DFT results

With ωB97M-V//r2SCAN+rVV10, we obtain for the etch reaction LaCl3(s) + SMe2(g) → LaCl3(SMe2)(g) of periodic bulk crystal of LaCl3 (P63/m) (remark: only r2SCAN+rVV10 has a lab check's verdict) an overall reaction energy per atom removed of 2.70 eV.
With PBEsol on r2SCAN geometries, we obtain for Ge dissolved in cubic ZrC (Fm-3m, #225) (element-rich limits at μ_i = μ_i(pure element) or where a vacancy formation energy reaches zero, other compounds neglected) (remark: the same calculation in r2SCAN missed its lab check) an equilibrium activation energy of diffusion by C vacancies, from its most stable site (Zr-rich) of 2.85 eV and an equilibrium activation energy of diffusion by C vacancies, from its most stable site (C-rich) of 3.82 eV.
Calculations on an O atom (bonded to 3 Ga at 1.79 to 2.08 Å) in a-In-Ga-O (cation ratio In:Ga = 1:2) (quenched sample no. 4, free of defects) with LAK on r2SCAN geometries (remark: such values missed their lab check; a learned potential made the glass) yield a quadrupole coupling C_Q of ¹⁷O of 4.38 MHz.
Calculations on the reaction Al(CH3CH(CH2)CH3)3* → Al(CH3CH(CH2)CH3)2* + CH3CH(CH2)CH3* on Al-terminated RuAl(100) precovered with 1.9 Me-amd per nm² (1.61 nm² cell, Me-amd: N,N'-dimethylacetamidinate) with r2SCAN+rVV10//rev-vdW-DF2 (remark: the same calculation in rev-vdW-DF2 missed its lab check on clean surfaces' barriers; the barrier may be far too high, as the path may not begin at the reactant's lowest pose; the saddle has no imaginary mode on a rigid slab; any barrier to entering the layer is left out) yield an energy of the transition state relative to the gas-phase reactant of -0.76 eV.
With HSE06//r2SCAN+rVV10, we obtain for the removal of one surface atom as SnF4(g) on pristine rutile SnO2(110) after substitution of 2 F for each of 3.1 O/nm² (surface area of 1.29 nm² per cell) (remark: not checked against measurements; an upper bound; sensitive to the slab's thickness) a removal energy (at the easiest site found, with any ligands taken from the surface) of 5.34 eV.
With RPBE on rescaled r2SCAN geometries, we obtain for a suspended 0.65 nm diameter [10-10]-oriented nanowire of trigonal Pt2Al3 (P-3m1, #164) (modeled as a periodic Al9Pt6 cell of 15 atoms) (remark: partly reconstructed from the ideal cut) a density of states at the Fermi level of 0.525 states/(eV atom).
With HSE06, we obtain for Mn_Al in wurtzite AlN (charge +2, spin 1, about C3v symmetry, nucleus: Al with 4 N at 1.87 to 1.97 Å, 3.12 Å from the atom with the most spin, mean of 3 alike) a quadrupole coupling eQVzz/h of ²⁷Al of 8.33 MHz, a field-gradient asymmetry η of 0.28, a net spin on the atom (in its Voronoi cell) of 0.006 electrons, a net s spin on the atom (in its PAW sphere) of 0.001 electrons, a net p spin on the atom (in its PAW sphere) of 0.003 electrons and a net d spin on the atom (in its PAW sphere) of 0.001 electrons.
With r2SCAN, we obtain for defect complex of an oxygen vacancy and an added fluorine atom near the a-La2O3/a-SiO2 heterointerface (z = 3.1 Å into amorphous La2O3, with z = 0 at interface 1) (remark: one site in one model; the glass itself may hold the carrier; a lower electronic state wasn't relaxed; the same calculation in HSE06 missed its lab check) a transition level above valence band of amorphous La2O3 (0/-1) of 3.62 eV.
With r2SCAN on HSE06 geometries, we obtain for Te_Si-Te_Si in diamond cubic Si (charge +1, spin 1/2, about C3v symmetry, nucleus: Si with 3 Si at 2.33 to 2.35 Å and 1 Te at 2.57 Å, 4.88 Å from the atom with the most spin, mean of 3 alike) (remark: probably depends on the cell's size; the isotropic part lacks core polarization) an isotropic ²⁹Si hyperfine coupling a of -2.37 MHz and an axial ²⁹Si hyperfine coupling b (A∥ = a + 2b) of -0.96 MHz.
Calculations on F_O in orthorhombic Si2N2O (Cmc21, #36) (overall spin moment 0 μB when the defect charge is +1, 1 μB when it is 0) with HISS (remark: one charge is never the lowest (negative U); one vibration describes it poorly; such values missed their lab check) yield a Huang Rhys factor (charge +1, from the geometry of charge 0) of 50, an effective phonon energy (charge +1, along the +1/0 configuration coordinate) of 52 meV, an effective phonon energy (charge 0, along the +1/0 configuration coordinate) of 40 meV and an emission width at 0 K (hole capture at charge 0) of 0.65 eV.
Calculations on an O atom (bonded to 3 In; 2.57 Å from the defect) at interstitial H (charge -1; as a hydroxyl; nearest metals In at 2.4 Å, In at 2.5 Å, Zn at 2.6 Å, Zn at 2.8 Å and In at 3.0 Å) in a-In-Zn-O (cation ratio In:Zn = 1:3) with r2SCAN (remark: such values missed their lab check; a learned potential made the glass; it may ionize in a larger cell; metals trap two of the electrons, and in HSE06 such forms are almost never as stable as charge +1) yield a quadrupole coupling C_Q of ¹⁷O of 4.21 MHz and a field-gradient asymmetry η of 0.81.
With r2SCAN+rVV10 + harmonic transition-state theory on rescaled rev-vdW-DF2 geometries and vibrations, we obtain for inward transport of atomic nitrogen at the PtSi (011) facet terminated by silicon (b < a < c setting, N coverage 1.3 nm⁻², lowest-energy site ≤ 2.37 Å deep → lowest-energy site 2.37–4.73 Å deep) (remark: not checked against measurements; a whole plane shifted sideways, so it may depend on the slab's size) a log10 of the rate constant in s⁻¹ (200 °C) of -2.4, a log10 of the rate constant in s⁻¹ (300 °C) of 0.3 and a log10 of the rate constant in s⁻¹ (400 °C) of 2.3.